At the HSE06 on r2SCAN geometries level, an O atom (bonded to 2 In and 2 Zn; 3.04 Å from the defect) at an O vacancy holding one H (charge -1; as H on metal; the missing O was bonded to 1 In, 1 Ga and 1 Zn; nearest metals Ga at 1.5 Å, Zn at 1.9 Å, In at 2.0 Å, Zn at 3.4 Å and Zn at 3.7 Å) in amorphous In-Ga-Zn oxide (In:Ga:Zn = 2:1:2) (remark: such values missed their lab check; a learned potential made the glass; it may ionize in a larger cell; metals trap two of the electrons, and in HSE06 such forms are almost never as stable as charge +1; the sign means little, as η is near 1) shows a ¹⁷O quadrupolar coupling constant C_Q of 2.06 MHz.
At the PBE0-D3(BJ)/SMD//B3LYP-D4 level, Ti–O bond cleavage in Ti(OH)₃-OTi(OH)₃ (a cluster model of TiO₂) by H₃PO₄ in aqueous solution (1 further explicit water, etchant at 1 mol/L, an alternative to the lowest path found, a path on which the metal first binds the new group) (remark: this method missed its lab check; the metal has fewer neighbors than in many solids, so may react far more easily than its film; the metal may hold too few waters; ωB97M-V's barriers on metals are below measured ones; forms with a further bridge, which can be much lower, were left out) shows a ΔG‡(25 °C, largest rise from reactants or any earlier minimum) of 45.4 kJ/mol.
According to DD-r2SCAN, a nearest-neighbor W_Hf–V_O pair in monoclinic HfO₂ (on O bonded to 3 Hf at 2.08 Å on average, magnetization 1 μB per cell at charge +3 and 2 μB per cell at charge +2) (remark: the spin is unsure; the pair isn't bound at some charges; such barriers missed their lab check, and real ones can be far lower) has a Marcus-theory energy barrier to electron capture, initial charge +3 of 1.17 eV.
According to HSE06 on r2SCAN+rVV10 geometries, polar orthorhombic Hf₀.₅Zr₀.₅O₂ with both Si substitution (3.12% of cation sites) and uncompensated O-site vacancies (3.12% of O sites) (fully relaxed, single Zr₁₆Hf₁₅SiO₆₂ SQS) (remark: not checked against measurements) has a theoretical band gap (counting any defect levels) of 2.15 eV.
At the transition-state theory on HSE06-D3(BJ)//r2SCAN+rVV10 level, the etch step (*O)2SiF2 + CF3(g) → (*O)SiF2(CF3) + *O• (CF3• breaking the Si-O back bond, from the Si side; once the site has reacted with 1 HF) on amorphous-phase SiO₂, θ(F) = 4.1 nm⁻² (one Si at the site coordinated before the step to F at 1.56 and 1.57 Å and O at 1.60 and 1.60 Å, 1.45 nm² simulation cell) (remark: this method missed its lab check on barriers; one patch of a glass that a learned potential made; one site of one small amorphous model; semilocal DFT tends to lower or remove radicals' barriers; the surface is metastable, as it has a lower form) shows a log10 of the gas-surface reaction rate per open site in s⁻¹ at 1 Torr and 25 °C, gas phase as the initial state of -41.9, a log10 of the gas-surface reaction rate per open site in s⁻¹ at 1 Torr and 250 °C, gas phase as the initial state of -23.1, a log10 of the gas-surface reaction rate per open site in s⁻¹ at 1 Torr and 600 °C, gas phase as the initial state of -12.9, a common logarithm of the elementary-step rate constant in s⁻¹ at 25 °C, referenced to the adsorbed state of -33.9 and a common logarithm of the elementary-step rate constant in s⁻¹ at 250 °C, referenced to the adsorbed state of -14.3.
At the r2SCAN+rVV10 level, (Y, V) co-doped monoclinic ZrO₂ (P21/c) with 6.25% Y and 6.25% V on the cation sites (fully relaxed, single Zr₂₈Y₂V₂O₆₄ SQS) (remark: not checked against measurements) shows a shortest pseudocubic lattice parameter of 5.129 angstrom, an intermediate pseudocubic lattice parameter of 5.197 angstrom and a long-axis lattice parameter of the pseudocubic cell of 5.353 angstrom.
At the r2SCAN+rVV10 level, the band of the Si-N stretch of NH2 bonded to Si (mixed with the motion of the slab's own bonds; the higher in wavenumber of 2 such; 2 modes per cell) at the reacting site after the step N-HfCl(NH2)2* + NH3 → N-Hf(NH2)3* + HCl (earlier: HfCl4 binds at N-H and loses Cl as HCl, then NH3 replaces the grafted group's Cl with NH2, releasing HCl (twice)) on β-phase Si₃N₄ (0001) surface with areal densities of 6.0 NH₂/nm² and 6.0 NH/nm² (cell area 1.5 nm²) (remark: such values missed their lab check in r2SCAN+rVV10; the product may have lower forms; less sure, as it couples to atoms that were held) shows an intensity-weighted average harmonic wavenumber of 858 cm^-1.
According to harmonic transition-state theory on RPBE//rev-vdW-DF2, the reaction HCOOH* → HCO* + OH* on Ru(10-15) precovered with 2.2 tmm per nm² (1.35 nm² cell, tmm: trimethylenemethane) (remark: the layer rearranges into a lower form than its reference; an adsorbed state may be short-lived; the layer has a lower arrangement that the search missed; counts from the reactant's rearranged layer; the search may have missed a lower arrangement of the layer) has a 200 °C forward rate constant, log10(k/s⁻¹) of 9.8, a 300 °C forward rate constant, log10(k/s⁻¹) of 10.4 and a 400 °C forward rate constant, log10(k/s⁻¹) of 10.9.
According to r2SCAN with HSE06 band edges, vanadium substituting for silicon in zinc-blende Ge₀.₅Si₀.₅ (at the chemical-potential limit giving the lowest formation energy, Δμ(V) = -1.39 eV, Δμ(Si) = 0 eV (elemental references)) (remark: the defect may not keep this charge in a larger cell; not checked against measurements) has a charge-state +1 formation energy (EF at the VB maximum) of 3.60 eV.
At the DFT-r2SCAN level, a Ga atom (bonded to 4 O at 1.80 to 1.85 Å) (the higher in coupling of 2 such) in glassy Ga₂O₃ (undefected host, quenched structure no. 6) (remark: such values missed their lab check; a learned potential made the glass) shows a ⁷¹Ga quadrupole coupling constant (C_Q) of 12.8 MHz and a quadrupole asymmetry parameter η of 0.82.
At the DFT-r2SCAN level, Ti migration along the fcc Rh Σ11 (113)[11̄0] symmetric tilt GB (remark: this method missed its lab check) shows a vacancy-mediated migration barrier of substitutional Ti on Rh sites along [11̄0], as an Ti–vacancy pair of 0.88 eV and a vacancy-mediated migration barrier of substitutional Ti on Rh sites along [332̄], as an Ti–vacancy pair of 1.81 eV.
At the DFT-PBEsol level, the band of the rock of GeH3 bonded to Ge (mixed with the motion of the slab's own bonds; one mode per cell) at the reacting site after the step Ge2H6(g) → Ge2H5* + H* (at two bonded surface atoms (bare Si and bare Si)) on Si(110) slab with H atoms on the remaining surface sites (cell area 1.3 nm²) (remark: the product may have lower forms) shows a harmonic frequency of 431 cm^-1.